When O vacancy near the amorphous Y2O3/amorphous SiO2 interface (4.3 Å into the amorphous SiO2 from interface 1, at a site bonded to 2 Si) is calculated with HSE (remark: one site in one model; this method missed its lab check), the isotropic Si-29 hyperfine coupling constant of the atom with the largest spin density, charge state +1 is -1160.7 MHz.
We ran HSE on the oxygen interstitial (O_i) in the vicinity of the SiO2–4H-SiC(11-20) interface (1.4 Å into the 4H-SiC from interface 1, bonded to 2 Si at charge +2, bonded to 3 Si at charge -2) (remark: one site in one model; the defect moves or rebonds away from this site; this method missed its lab check) and found that its isotropic Si-29 hyperfine coupling constant of the atom with the largest spin density, charge state -1 is -523.1 MHz.
We ran HSE on H-containing Au_Si complex near the interface of HfO2/SiO2 on Si0.75Ge0.25(001) coherently strained to Si (3.0 Å into the Si0.75Ge0.25 from interface 1, the upper (001) face of Si0.75Ge0.25 against SiO2) (remark: one site in one model; this method missed its lab check) and found that its isotropic Si-29 hyperfine coupling constant of the atom with the largest spin density, charge state +1 is -158.5 MHz.
When a near-interface V_Si in the pseudomorphic Si/Si0.75Ge0.25(001) heterostructure (7.4 Å into the Si from interface 1, at a site bonded to 4 Si) is calculated with HSE (remark: one site in one model; this method missed its lab check), the isotropic Si-29 hyperfine coupling constant of the atom with the largest spin density, charge state -1 is -363.4 MHz.
When an N vacancy near the interface of Si2N2O on Si(001) (1.4 Å into the amorphous Si2N2O from interface 1, at a site bonded to 3 Si) is calculated with HSE (remark: one site in one model; this method missed its lab check), the isotropic Si-29 hyperfine coupling constant of the atom with the largest spin density, charge state 0 is -961.9 MHz.
We ran HSE on a Si vacancy near the interface of nitrided SiO2 on Si0.75Ge0.25(110) strained to Si (2.7 Å into the Si0.75Ge0.25 from interface 1, at a site bonded to 2 Ge + 2 Si) (remark: one site in one model; this method missed its lab check) and found that its isotropic Si-29 hyperfine coupling constant of the atom with the largest spin density, charge state -1 is -410.3 MHz.
When interstitial Si near the interface of SiO2 on Si(001) (model 3) (0.2 Å into the amorphous SiO2 from interface 1, bonded to 2 O + 2 Si at charge +2, bonded to 1 O + 2 Si at charge 0) is calculated with HSE (remark: one site in one model; the defect moves or rebonds away from this site; its depth differs with its charge; this method missed its lab check), the isotropic Si-29 hyperfine coupling constant of the atom with the largest spin density, charge state +1 is -384.7 MHz.
We ran HSE on a Si vacancy near the interface of HfO2/SiO2 on Si (110) (0.8 Å into the Si from interface 1, the upper (110) face of Si against SiO2, at a site bonded to 1 O + 3 Si) (remark: one site in one model; the carrier is trapped on other atoms nearby; this method missed its lab check) and found that its isotropic Si-29 hyperfine coupling constant of the atom with the largest spin density, charge state -1 is -377.8 MHz.